Computed values

Formula & System & Method & Remark & Si 2p3/2 core-electron binding energy (CEBE) from the adsorbate-free substrate's vacuum level on a scale anchored to one measured line [eV] & Si 2p3/2 binding energy shift relative to the substrate peak [eV] \\
\hline
(OH + H)/Si(100)-(2×1) (one pair per dimer, all OH on one side of the row) & surface Si atom (bonded to H and 2 Si, and to C of the adsorbate; 1.4 Å below the adsorbate-free surface's top heavy atom) beside reacted HCOOH (inserted into a surface Si-Si bond), adsorbed at an areal density of 0.85/nm² & HSE06 ΔSCF on r²SCAN+rVV10 geometries & other products may be lower & 104.13 & 0.45 \\
a-SiO2 with OH coverage of 4.1 nm⁻² & Si atom (in C7H8OSi; bonded to O and C, and to 2 O of the surface) of the adsorbed product of the step O-H* + O-SiPh(OMe)2* → (O)2SiPh(OMe)* + MeOH (earlier: SiPh(OMe)3 binds at O-H and loses OMe as MeOH), adsorbed at an areal density of 0.69/nm² & HSE06 ΔSCF on r²SCAN+rVV10 geometries & its lab check passed, but had no case like this; one small patch, and a learned potential made the glass; the surface is metastable, as it has a lower form; the product may have lower forms & 108.14 & -0.77 \\